Simulation summary

## Al2ZnTe2Se2 (C2)
r2SCAN+rVV10 results
Vzz(Se): -16.5 ×10²¹ V/m²
quadrupole asymmetry parameter for selenium: 0.25

## PdAgAsO6 (P-31c)
DFT (r2SCAN) results
Vzz(Ag): 0.83 ×10²¹ V/m²
quadrupole asymmetry parameter for silver: 0.00
Vzz(As): 2.60 ×10²¹ V/m²
quadrupole asymmetry parameter for arsenic: 0.00
absolute value of the nuclear quadrupole coupling constant of arsenic: 19.6 MHz
highest ν_NQR(As): 9.79 MHz

## SnSr2GeTe5 (Cmc21)
r2SCAN+rVV10 results
Vzz(Sn): -5.21 ×10²¹ V/m²
quadrupole asymmetry parameter for tin: 0.22
Vzz(Ge): -3.14 ×10²¹ V/m²
quadrupole asymmetry parameter for germanium: 0.93
absolute value of the nuclear quadrupole coupling constant of germanium: 14.9 MHz
highest ν_NQR(Ge): 2.29 MHz

## SnRbBr2Cl (I4/mcm)
r2SCAN+rVV10 results
Vzz(Br): 20.5 ×10²¹ V/m²
quadrupole asymmetry parameter for bromine: 0.01
absolute value of the nuclear quadrupole coupling constant of bromine: 153 MHz
highest ν_NQR(Br): 76.4 MHz
Vzz(Cl): 10.2 ×10²¹ V/m²
quadrupole asymmetry parameter for chlorine: 0.00

## Sn3Zn2Ba3 (Cmcm)
DFT (r2SCAN) results
Vzz(Zn): 7.27 ×10²¹ V/m²
quadrupole asymmetry parameter for zinc: 0.03
absolute value of the nuclear quadrupole coupling constant of zinc: 21.4 MHz
highest ν_NQR(Zn): 6.43 MHz

## PdNi5Co2 (Pbam)
DFT (r2SCAN) results
Vzz(Co): 1.18 ×10²¹ V/m²
quadrupole asymmetry parameter for cobalt: 0.27
absolute value of the nuclear quadrupole coupling constant of cobalt: 12.0 MHz
highest ν_NQR(Co): 2.54 MHz
Vzz(Pd): -0.75 ×10²¹ V/m²
quadrupole asymmetry parameter for palladium: 0.95

## Zn3BaCs2F12 (R-3m)
DFT (r2SCAN) results
Vzz(Cs): -3.97 ×10²¹ V/m²
quadrupole asymmetry parameter for cesium: 0.00
absolute value of the nuclear quadrupole coupling constant of cesium: 0.329 MHz
highest ν_NQR(Cs): 0.071 MHz
Vzz(Ba): 8.00 ×10²¹ V/m²
quadrupole asymmetry parameter for barium: 0.00

## cubic Rb2GeF6 (Fm-3m)
DFT (r2SCAN) results
Vzz(Rb): 0.00 ×10²¹ V/m²
Vzz(Ge): 0.00 ×10²¹ V/m²
Vzz(F): 12.4 ×10²¹ V/m²
quadrupole asymmetry parameter for fluorine: 0.00

## CoY2LaCa (P4/mmm)
DFT (r2SCAN) results
Vzz(Ca): 0.12 ×10²¹ V/m²
quadrupole asymmetry parameter for calcium: 0.00
absolute value of the nuclear quadrupole coupling constant of calcium: 0.119 MHz
highest ν_NQR(Ca): 0.026 MHz
Vzz(La): 3.75 ×10²¹ V/m²
quadrupole asymmetry parameter for lanthanum: 0.00

## Na2AgSbCl6 (R3)
r2SCAN+rVV10 results
Vzz(Ag): 0.45 ×10²¹ V/m²
quadrupole asymmetry parameter for silver: 0.00
Vzz(Sb): 0.24 ×10²¹ V/m²
quadrupole asymmetry parameter for antimony: 0.00
absolute value of the nuclear quadrupole coupling constant of antimony: 3.19 MHz
highest ν_NQR(Sb): 0.958 MHz

## ZnGdTlSe3 (Cmcm)
r2SCAN+rVV10 results
Vzz(Zn): -3.50 ×10²¹ V/m²
quadrupole asymmetry parameter for zinc: 0.24
absolute value of the nuclear quadrupole coupling constant of zinc: 10.3 MHz
highest ν_NQR(Zn): 3.07 MHz

## Y8BTe4Se3 (R-3m)
r2SCAN+rVV10 results
Vzz(B): -0.02 ×10²¹ V/m²
Vzz(Se): -1.95 ×10²¹ V/m²
quadrupole asymmetry parameter for selenium: 0.21